r2SCAN+rVV10 run on Ag3GaIn2Se6 [C2, #5] finished: distance to the next valence band = 0.11 eV
r2SCAN+rVV10 run on Br12Ca3Cs4Sr [Im-3m, #229] finished: distance to the next valence band = 0.00 eV
r2SCAN+rVV10 run on C6H18Cl2N2O2Zn [P21, #4] finished: distance to the next valence band = 0.00 eV
r2SCAN+rVV10 run on CsKMoSe4 [P21/m, #11] finished: distance to the next valence band = 0.01 eV
r2SCAN+rVV10 run on C18H16BrNO2 [P-1, #2] finished: distance to the next valence band = 0.00 eV
r²SCAN run on MoO5Sr2 [C2/m, #12] finished: distance to the next valence band = 0.35 eV
r²SCAN run on Li2S4SbTb [P2/m, #10] finished: distance to the next valence band = 1.51 eV
r2SCAN+rVV10 run on RbAuThS3 [Cmcm] finished: distance to the next valence band = 0.08 eV
r²SCAN run on RbC2N7O6 [P-1] finished: distance to the next valence band = 0.05 eV
r2SCAN+rVV10 run on BiK3Te3 [P213, #198] finished: distance to the next valence band = 0.00 eV
r2SCAN+rVV10 run on C10H7Br2NO2 [P-1, #2] finished: distance to the next valence band = 0.04 eV
r²SCAN run on F2LiNa [R-3m, #166] finished: distance to the next valence band = 0.00 eV
r²SCAN run on H8Mg2NaRh [P-3m1, #164] finished: distance to the next valence band = 1.78 eV
r2SCAN+rVV10 run on BiCl6Na2Rb [R3, #146] finished: distance to the next valence band = 0.49 eV
r²SCAN run on delafossite cuprous aluminate [R-3m, #166] finished: distance to the next valence band = 0.97 eV
r2SCAN+rVV10 run on rutile-type calcium bromide finished: distance to the next valence band = 0.25 eV